Calculated properties

Ta₆CN₂ in P312, No. 149 was studied in DFT (PBE), where its calculated energy gap equals 0.00 eV.
Within HSEsol, B1 SrS is found to have a calculated energy gap of 3.21 eV. Experimentally, it has a band gap of 4.1 eV (298 K).
A slab cut parallel to the (10-10) plane of AlAs (around 14 angstroms thick, outermost arsenic swapped out for antimony) was studied in GLLB-SC, where its calculated energy gap equals 1.45 eV.
Within HSE06@PBE, a 2D sheet of SnGeSeTe in Pm, No. 6 (2 ML) is found to have a calculated energy gap of 0.51 eV.
The (001) surface of scheelite-type NaO4I in I41/a (11.7 Å film) was studied in DFT (r2SCAN) (remark: doubtful), where its calculated energy gap equals 2.81 eV.
Within r2SCAN+D4, In₂SeS in R3m, No. 160 is found to have a calculated energy gap of 0.96 eV.
Within DFT (PBEsol), Ca₄SiGe₇ in R3m, No. 160 is found to have a calculated energy gap of 0.00 eV.
AuZn in P63/mmc was studied in RPBE, where its calculated energy gap equals 0.00 eV. In the lab, AuZn (CsCl type, Pm-3m) shows a band gap of 0 eV (a metal, no gap).
Within hybrid DFT (HSE06), the (11-20) surface of wurtzite MgTe in P63mc (6.9 Å film) is found to have a calculated energy gap of 3.48 eV. When bulk MgTe (β, wurtzite, P63mc) is measured, the band gap is 3.49 eV (direct).
Within HSE06@PBE, the (10-11) facet of α-Ga₂O₃ (d_slab = 8.4 Å) is found to have a calculated energy gap of 3.39 eV. When bulk Ga2O3 (α, corundum, R-3c) is measured, the band gap is 5.1 eV.
The (010) facet of Al₅InAs₆ in Cm, No. 8 (d_slab = 18.3 Å) was studied in hybrid DFT (HSE06), where its calculated energy gap equals 1.55 eV.
Sn₃Ge₃Se₂STe₃ in Cm, No. 8 was studied in HSE06@PBE, where its calculated energy gap equals 0.29 eV.
Within HSE06@PBE, WMoSe₃Te in Pmc2₁, No. 26 is found to have a calculated energy gap of 1.13 eV.
A 2D sheet of Bi₃SbS₆ was studied in PBEsol+D3(BJ), where its calculated energy gap equals 0.85 eV.
The (11-20) surface of MgHg2STe2 in P3m1 (4.5 Å film) was studied in hybrid DFT (HSE06), where its calculated energy gap equals 2.50 eV.
The (010) facet of Sr₃P₄ in Fdd2, No. 43 (d_slab = 8.6 Å) was studied in PBE0@PBE, where its calculated energy gap equals 2.36 eV.